Computed values

Task: estimate the r2SCAN result for the helium interstitial (He<sub>i</sub>) in Y<sub>3</sub>Ag<sub>2</sub>Al<sub>3</sub> in No. 63.
Answer: net cell magnetic moment change ΔM for one added He atom 0.00 μB

Task: estimate the r2SCAN result for the helium interstitial (He<sub>i</sub>) in RuSi<sub>2</sub> in No. 64.
Answer: net cell magnetic moment change ΔM for one added He atom 0.00 μB